{"formula": "LiCaN", "sg": "P4/nmm", "xc": "rev-vdW-DF2", "crystal density [g/cm3]": 2.84, "ΔE vs. competing phases [meV atom⁻¹]": 72}
{"formula": "In2GaAlP4", "sg": "Pc", "xc": "r2SCAN", "crystal density [g/cm3]": 4.08, "ΔE vs. competing phases [meV atom⁻¹]": 11, "crystal binding energy relative to isolated atoms [eV/atom]": 3.59}
{"formula": "NaAuSe", "sg": "Pmma", "xc": "r2SCAN+rVV10", "crystal density [g/cm3]": 6.56, "crystal binding energy relative to isolated atoms [eV/atom]": 3.20}
{"formula": "Fe2OsIr", "sg": "Fm-3m", "xc": "r2SCAN", "crystal density [g/cm3]": 15.51, "crystal binding energy relative to isolated atoms [eV/atom]": 6.16, "DOS at E_F [per eV per atom]": 0.462}
{"formula": "NaSnVO4", "sg": "Cmcm", "xc": "r2SCAN+rVV10", "crystal density [g/cm3]": 4.10, "ΔE vs. competing phases [meV atom⁻¹]": 104, "crystal binding energy relative to isolated atoms [eV/atom]": 5.14}
{"formula": "CsCuCdTe2", "sg": "I-4m2", "xc": "r2SCAN", "crystal density [g/cm3]": 5.77, "ΔE vs. competing phases [meV atom⁻¹]": 52, "crystal binding energy relative to isolated atoms [eV/atom]": 2.69}
{"formula": "BaRh4Sn6", "sg": "P-6m2", "xc": "r2SCAN", "crystal density [g/cm3]": 9.12, "ΔE vs. competing phases [meV atom⁻¹]": 67, "crystal binding energy relative to isolated atoms [eV/atom]": 4.44, "DOS at E_F [per eV per atom]": 0.41}
{"formula": "Y3IrI2Br", "sg": "P21/m", "xc": "r2SCAN+rVV10", "crystal density [g/cm3]": 6.18, "crystal binding energy relative to isolated atoms [eV/atom]": 4.97, "DOS at E_F [per eV per atom]": 0.435}